DFT results

1. ordered Sn₀.₂₅Si₀.₇₅O₂ in C2: LDA E_f -2.63 eV atom⁻¹
2. BaTiPCl in R3m: PBEsol E_f -1.18 eV atom⁻¹